## Al2 Hf1 O6 Sr1 (space group P4/mmm)
DFT-PBE results
remark: doubtful: it includes the strain energy of another functional's geometry
energy of formation: -2.98 eV per atom

## ordered PbS0.5Se0.5 (space group P4/nmm)
DFT (LDA) results
remark: doubtful: it includes the strain energy of another functional's geometry
energy of formation: -0.55 eV per atom

## Bi2 Eu1 Mg2 (space group P-3m1)
SevenNet-l3i5 (machine-learned potential) results
energy of formation: -0.56 eV per atom

## HfZr2SiO8 (space group C2/m)
DFT-PBEsol results
energy of formation: -3.20 eV per atom

## Ta1 Ti1 (space group Pm-3m)
SCAN results
remark: doubtful: it includes the strain energy of another functional's geometry
energy of formation: 0.12 eV per atom

## Re2S3Se (space group P3m1)
DFT (LDA) results
remark: doubtful: it includes the strain energy of another functional's geometry
energy of formation: -0.38 eV per atom

## Br2 Cl1 K3 (space group P3m1), P3m1 ordering, 31% unlike pairs
PET-OMAD-S (machine-learned potential) results
energy of formation: -1.86 eV per atom

## Al5 Rh1 (space group R-3c)
MACE-MPA-0 (machine-learned potential) results
energy of formation: -0.34 eV per atom

## BaCaHf2O6 (space group P4/mmm)
DFT-PBE results
energy of formation: -3.30 eV per atom

## Cd1 Ge1 H2 O4 (space group Pm)
DFT-PBEsol results
energy of formation: -1.34 eV per atom

## ScTaO4 (space group P-4m2)
DFT-PBEsol results
energy of formation: -3.14 eV per atom

## La1 Mg5 Y4 (space group P4/mmm)
DFT-PBE results
energy of formation: -0.11 eV per atom

## Nb1 O6 Sr2 Ti1 (space group I4/m)
SevenNet-0 (machine-learned potential) results
energy of formation: -3.00 eV per atom

## Ta2C (space group P-31m)
MACE-MPA-0 (machine-learned potential) results
energy of formation: -0.59 eV per atom
lab value: Ta2C (P-3m1): formation enthalpy = -210 kJ/mol (298.15 K)

## orthorhombic CoP
DFT-PBE results
remark: doubtful: it includes the strain energy of another functional's geometry
energy of formation: -0.59 eV per atom
lab value: formation enthalpy = -35 kcal/mol (298 K)

## luzonite-type Al0.25Ga0.75As
PET-MAD-S 1.6 (machine-learned potential) results
energy of formation: -0.48 eV per atom

## Ga1 Sb1 Se2 Te1 (space group R3m)
PET-OMat-S (machine-learned potential) results
remark: doubtful: it includes the strain energy of another functional's geometry
energy of formation: -0.23 eV per atom

## CaCu5-type LaCo5
DFT-PBEsol results
energy of formation: 0.01 eV per atom

## Mg5 Se6 Zn1 (space group Cmmm)
PBEsol+D3 results
energy of formation: -1.21 eV per atom

## Lu1 Na1 O6 Ti2 (space group Amm2)
DFT-r2SCAN results
energy of formation: -3.22 eV per atom

## Pd1 Pt3 Si4 (space group Amm2)
DFT-PBEsol results
energy of formation: -0.66 eV per atom

## ordered ZnS0.5Se0.5 (space group P3m1)
PBE+D3 results
remark: doubtful: it includes the strain energy of another functional's geometry
energy of formation: -0.78 eV per atom

## ordered Cd0.5Hg0.5Se (space group R3m)
DFT-PBEsol results
energy of formation: -0.40 eV per atom

## TiSiN2O (space group Cc)
DFT-PBE results
remark: doubtful: it includes the strain energy of another functional's geometry
energy of formation: -1.68 eV per atom

## Hf1 Si8 Ti1 Zr2 (space group Cm)
PET-MAD-S 1.6 (machine-learned potential) results
energy of formation: -0.59 eV per atom

## C2 Hf1 Si1 (space group P3m1)
DFT-PBEsol results
energy of formation: -0.04 eV per atom

## ordered In0.25Ga0.75N (space group P-4m2)
PBE+D3(BJ) results
remark: doubtful: it includes the strain energy of another functional's geometry
energy of formation: -0.50 eV per atom

## Ir1 Ni6 Ru1 Si8 (space group Pm)
DFT-PBEsol results
energy of formation: -0.61 eV per atom

## LiPSe2 (space group C2/m)
PBE+D3(BJ) results
energy of formation: -0.52 eV per atom

## Rb2FCl (space group P4/mmm)
DFT-PBEsol results
energy of formation: -2.24 eV per atom

## TiZr2NbSi8 (space group Pmm2)
DFT-r2SCAN results
energy of formation: -0.55 eV per atom

## Ba2 O6 Sn1 Zr1 (space group P4/mmm)
SevenNet-l3i5+D3(BJ) (machine-learned potential) results
energy of formation: -2.83 eV per atom